First-principles data

With r²SCAN, we obtain for Zn(Pt) (next to 6 Te) in monoclinic Pt2Te3 in C2/m (1/12 substitution) a density of states within about 0.4 eV of the Fermi energy of 0.368 states/eV per atom.
With r²SCAN, we obtain for Ge(C) (site 1 of 8) in monoclinic NbSi3C4 in Pm (1/16 substitution) a density of states within about 0.4 eV of the Fermi energy of 0.191 states/eV per atom.
With PBEsol, we obtain for Hf(Ti) (site 4 of 5) in orthorhombic Ti5GeSi2 in Ama2 (1/20 substitution) a density of states within about 0.4 eV of the Fermi energy of 0.700 states/eV per atom.
With r2SCAN+D3(BJ), we obtain for monoclinic ordered CuBr0.5Cl1.5 in Pm (remark: doubtful: the run may have ended in a false, metastable or unconverged electronic or spin state) a density of states within about 0.4 eV of the Fermi energy of 0.430 states/eV per atom and a spin polarization P close to the Fermi level of -17.36 %.
With LDA, we obtain for Ge(Ga) (12-fold site) in hexagonal YCu4Ga6 in P-6m2 (1/18 substitution) a density of states within about 0.4 eV of the Fermi energy of 0.326 states/eV per atom.
Calculations on monoclinic U2SbAsSe2 in P2_1/m with MS-B86bl yield a density of states within about 0.4 eV of the Fermi energy of 1.666 states/eV per atom, a spin polarization P close to the Fermi level of 84.18 % and a highest spin magnetic moment among all atomic sites of 2.399 Bohr magnetons.
Calculations on hexagonal SrPdTe in P-6m2 with HSE06 yield a density of states within about 0.4 eV of the Fermi energy of 0.046 states/eV per atom.
Calculations on Na(Nb) in cubic NbCo2 in Fd-3m (1/8 substitution) with MS-B86bl yield a density of states within about 0.4 eV of the Fermi energy of 1.220 states/eV per atom, a spin polarization P close to the Fermi level of -12.37 % and a highest spin magnetic moment among all atomic sites of 0.882 Bohr magnetons.
With HSEsol, we obtain for V(Ge)^{0} in tetragonal Y2Ge2Bi in P4/mbm (30 atoms/cell) a density of states within about 0.4 eV of the Fermi energy of 0.404 states/eV per atom.
With r²SCAN, we obtain for tetragonal WMoGeSi3 in P4mm a density of states within about 0.4 eV of the Fermi energy of 0.120 states/eV per atom.
Calculations on a neutral Ga interstitial in InGa4PSb4 in R3m (30-atom cell) with r2SCAN+SOC yield a density of states within about 0.4 eV of the Fermi energy of 0.177 states/eV per atom.
Calculations on monoclinic Nb8Ni3Pt in C2/m with optPBE-vdW yield a density of states within about 0.4 eV of the Fermi energy of 0.873 states/eV per atom and an excess enthalpy over a mechanical mixture of Fmmm Nb2Pt and Fmmm Nb2Ni of -1.711 meV/atom.
Calculations on Ga(Al) (next to 6 Al and 8 Ru) in orthorhombic Ru3CuAl4 in Pmmm (1/16 substitution) with PBEsol yield a density of states within about 0.4 eV of the Fermi energy of 0.337 states/eV per atom.
With N12, we obtain for Pb(Si) in cubic PtGaSi in F-43m (1/8 substitution) a density of states within about 0.4 eV of the Fermi energy of 0.306 states/eV per atom.
With HSE06, we obtain for Mg(Ta) in cubic TaCr2 in Fd-3m (1/8 substitution) a density of states within about 0.4 eV of the Fermi energy of 0.463 states/eV per atom.
Calculations on Hf(Ti) in cubic TiTaCr4 in F-43m (1/4 substitution) with HSE06 yield a density of states within about 0.4 eV of the Fermi energy of 0.402 states/eV per atom.